{"formula": "α-cristobalite SiO2(101) with 4.9 single silanols per nm²", "case": "surface O atom (bonded to Si, and to Ga of the adsorbate; 0.3 Å below the adsorbate-free surface's top heavy atom) beside the adsorbed product of the step O-GaEt2* + H2O → O-GaEt(OH)* + C2H6 (earlier: GaEt3 binds at O-H and loses Et as C2H6), coverage 0.61 per nm²", "xc": "r²SCAN on r²SCAN+rVV10 geometries", "remark": "the product may have lower forms", "initial-state Bader charge of O (no core hole) [e]": -1.49, "O Bader charge (core-hole state, incl. hole charge) [e]": -0.83}
{"formula": "aqueous complex formation ([Cu(NH3)2(H2O)4]^2+ + NH3 = [Cu(NH3)3(H2O)2]^2+ + 2 H2O)", "xc": "LC-ωPBE-D3(BJ)/SMD//B3LYP-D4 with no outer waters", "remark": "the same calculation in ωB97M-V/SMD missed its lab check; the method's mean absolute error on like measurements is 8.8 log units", "log stability constant (log₁₀ K) at 25 °C": 8.0}
{"formula": "the aqueous cleavage of the Si-Si bond of SiH-Si under the dimer of a nine-atom cage cut from Si(100) and capped with H (a cluster model of silicon) by HF2⁻", "case": "3 further explicit waters, etchant at 1 mol/L, direct path with no adduct", "xc": "LC-ωPBE-D3(BJ)/SMD//B3LYP-D4", "remark": "this method missed its lab check", "ΔG of the reactant complex vs. separated reactants (25 °C) [kJ/mol]": 31.3, "Gibbs free energy of the first transition state (Si-F bond formation and Si-Si bond cleavage) relative to the separated reactants at 25 °C [kJ/mol]": 137.3, "free energy at 25 °C of the bond-cleaved intermediate with a new group on the centre, relative to the isolated reactants [kJ/mol]": 112.8, "G_rel of the 2nd TS (2 H transfers, T = 25 °C, zero at isolated reactants) [kJ/mol]": 124.0, "free energy of the product complex with respect to the isolated reactants at 25 °C [kJ/mol]": -32.8}
{"formula": "pair of neutral O and Lu atoms in vacuum", "case": "different orbitals for different spins, lowest state found", "xc": "scalar-relativistic r²SCAN", "mean-square total spin ⟨S²⟩ at a distance of 0.2 Å": 0.75, "mean-square total spin ⟨S²⟩ at a distance of 0.25 Å": 0.75, "mean-square total spin ⟨S²⟩ at a distance of 0.3 Å": 0.75, "mean-square total spin ⟨S²⟩ at a distance of 0.35 Å": 0.75, "mean-square total spin ⟨S²⟩ at a distance of 0.4 Å": 3.76, "mean-square total spin ⟨S²⟩ at a distance of 0.45 Å": 3.75}
{"formula": "Si0.5Ge0.5(100)-(2×1), with one H on each dimer atom", "case": "etch step (*Si)2(*SiH)Ge(OH) + H2O(g) + H2O(g) → (*Si)(*SiH)Ge(OH)2 + *SiH + H2O(g) (H2O breaking the Ge-Si back bond, with a second H2O as the proton's relay), at the Ge that starts bonded to O at 1.81, Si at 2.40, Si at 2.41 and Si at 2.46 Å, whose 2.41 Å bond breaks, 1.22 nm² cell", "xc": "r²SCAN+rVV10", "remark": "one random arrangement of the alloy", "Ge-O distance at the transition state (a bond that the reaction forms) [Å]": 1.86, "O-H distance at the transition state (a bond that the reaction forms) [Å]": 1.05, "Si-H distance at the transition state (a bond that the reaction forms) [Å]": 1.79, "O-H distance at the transition state (a bond that the reaction breaks, shorter of two) [Å]": 1.24, "O-H distance at the transition state (a bond that the reaction breaks, longer of two) [Å]": 1.42, "scissile Ge–Si bond length in the transition structure [angstrom]": 3.33}
{"formula": "diamond cubic Si", "sg": "Fd-3m", "case": "substitutional Cu, most stable geometry for each charge state", "xc": "DFT-HSE06", "remark": "the spin is unsure", "lowest principal value of the force dipole tensor at defect charge q = -1, Fermi level at the top of the valence band (positive when it dilates the crystal) [eV]": -11.0, "intermediate principal value of the elastic dipole tensor (positive = expansive) for charge state -1, Fermi level at the VBM [eV]": 1.9, "P1 in the -1 charge state for EF = Ev (elastic dipole principal values ordered P1 ≥ P2 ≥ P3, positive for dilatation of the crystal) [eV]": 1.9}
{"formula": "gas-phase reaction AlBrCl2 → AlCl2 + Br", "xc": "a collision-limit estimate on ωB97M(2)//PBE0-D3(BJ) with Lindemann falloff", "remark": "not checked against measurements", "log10 of the upper-bound rate coefficient in s⁻¹ (300 °C, 100 Pa N2 buffer gas)": -23.8}
{"formula": "hydrogenated amorphous silicon carbonitride (SiCN:H) with 39% H (modelled as Si36N22C28H54)", "case": "reaction Si-H + H2O → Si-OH + H2 of one molecule with one Si-H bond, at one 1.49 Å bond picked as typical, with the attacked Si bonded to 1 H, 1 N and 2 C, and the leaving H to 1 Si", "xc": "transition-state theory on r²SCAN+rVV10", "remark": "not checked against measurements; the glass is a bond-switching model; may be several orders of magnitude too high; no tunnelling or back reaction", "common logarithm of the rate constant in s⁻¹ at T = 25 °C, given a molecule neighboring the bond": -22.0, "log10(r/s⁻¹) for the per-bond rate r at 25 °C and an equilibrium gas pressure of 1 bar": -22.0}